Computed values

formula, space group, system, theory, remark, γ_surf [J m-2]
Pt5NiGeSi2, Amm2, "(010) surface, 11.5 Å film", DFT-PBEsol, -, 1.74
IrSiTe, P21/c, "(010) surface, 12.5 Å film", HSEsol, doubtful: it includes the strain energy of another functional's geometry, 1.70
(11-20) Ga₃InLa₄ surface, R-3m, film thickness 8.0 Å, DFT-r2SCAN, doubtful: the cell's symmetry or starting geometry may have kept it from a lower structure, 0.93
(100) Ni₂PtCo surface, I4/mmm, film thickness 7.2 Å, DFT-PBEsol, -, 2.57
UPb2, Cmmm, "(100) surface, 6.7 Å film", DFT-r2SCAN, doubtful: it includes the strain energy of another functional's geometry, 1.01
(100) Al₄Fe₃ surface, I4/mmm, film thickness 5.9 Å, DFT-PBEsol, -, 2.41
(11-20) Al₃Pd₄Hf surface, R-3m, film thickness 8.8 Å, DFT-r2SCAN, -, 1.38
SrMg3La2, P4/mmm, "(110) surface, 8.4 Å film", MACE-MPA-0 (machine-learned potential), -, 0.58
(11-20) HgK₂Cs₂Sb₂ surface, R-3m, film thickness 6.1 Å, r²SCAN+SOC, doubtful: it includes the strain energy of another functional's geometry, 0.19
(110) PdRhY₂ surface, Fm-3m, film thickness 7.3 Å, DFT-HSE06, doubtful: it includes the strain energy of another functional's geometry, 1.20
(001) RhNaF₆ surface, Fm-3m, film thickness 12.5 Å, DFT-r2SCAN, -, 0.05
(010) Cd₄S₃Se surface, C2/m, film thickness 7.7 Å, DFT-r2SCAN, -, 0.65